Computed values

Ni$_{2}$Al$_{3}$ in P$\bar{3}$m1, point defect P$_\text{i}$, P on the Al site with the host atom pushed off it, p(P2) = 1 bar, assuming no compound formation
functional: RPBE on rescaled r²SCAN geometries
remark: not checked against measurements
log10 of the solubility in P atoms per host atom (100 °C): -9.1
log10 of the solubility in P atoms per host atom (400 °C): -7.1
log10 of the solubility in P atoms per host atom (800 °C): -6.0

Mo$_{3}$Al in Pm$\bar{3}$n, point defect P$_\text{i}$, at 1 bar P2, assuming no compound formation
functional: r²SCAN+rVV10 on rescaled r²SCAN geometries
remark: not checked against measurements
log10 of the solubility in P atoms per host atom (100 °C): -48.9
log10 of the solubility in P atoms per host atom (400 °C): -29.0
log10 of the solubility in P atoms per host atom (800 °C): -19.8

Ti$_{2}$AlC in P6$_{3}$/mmc, point defect P$_\text{i}$, at 1 bar P2, assuming no compound formation
functional: r²SCAN+rVV10 on rescaled r²SCAN geometries
remark: not checked against measurements; beyond the dilute limit, so only a formal value
log10 of the solubility in P atoms per host atom (100 °C): 17.1
log10 of the solubility in P atoms per host atom (400 °C): 7.3
log10 of the solubility in P atoms per host atom (800 °C): 2.9